Calculated properties

compound & symmetry & theory & net magnetization [μB/atom] \\
\hline
TaN$_2$ & Pcca & r2SCAN & 0.00 \\
La$_5$RhGa$_2$ & Pbam & revTPSS & 0.00 \\